DFT results

Compound	Space group	System	Theory	Result
Y5InAl2	Fmmm	neutral indium vacancy (VIn), calculated in a cell of 32 atoms	DFT-LDA	density of states within about 0.4 eV of the Fermi level 1.270 states/eV per atom
PtNi3GeSi3	R3	cobalt on the platinum site (CoPt), substituted fraction x = 1/4	DFT (PBEsol)	density of states within about 0.4 eV of the Fermi level 0.391 states/eV per atom
Au4AgCu2	Pbam	neutral Cu-on-Au antisite (11-fold site), 28-atom cell	HSE06 hybrid DFT	density of states within about 0.4 eV of the Fermi level 0.254 states/eV per atom
VMoO5	P4/n	tungsten on the molybdenum site (W_Mo), substituted fraction x = 1/4	DFT (PBEsol)	density of states within about 0.4 eV of the Fermi level 0.246 states/eV per atom; spin polarisation near the Fermi level 21.55 %; largest spin moment on one atom 0.359 μB